{"compound": "amorphous HfO2 with 6.7 OH per nm²", "system": "bis(tert-butylimido)bis(dimethylamido)molybdenum adsorbed, 2.39 nm² cell", "method": "r2SCAN+rVV10", "remark": "one patch of a glass that a learned potential made", "difference in cell dipole moment, after minus before adsorption (positive if its positive end points outward) [e Å]": 0.63, "zero-point energy correction to the adsorption energy [eV]": 0.15, "harmonic entropy change of adsorption, ΔS_ads(250 °C, 1 bar) [J/(mol K)]": -299}
{"compound": "amorphous Si2N2O with 1.7 NH2, 3.4 OH and 3.4 NH per nm²", "system": "(1-ethyl-1,4-cyclohexadiene)(ethylbenzene)ruthenium adsorbed, 1.18 nm² cell", "method": "r2SCAN+rVV10", "remark": "one patch of a glass that a learned potential made; the slab has a lower form", "difference in cell dipole moment, after minus before adsorption (positive if its positive end points outward) [e Å]": 0.15, "zero-point energy correction to the adsorption energy [eV]": 0.03, "harmonic entropy change of adsorption, ΔS_ads(250 °C, 1 bar) [J/(mol K)]": -198}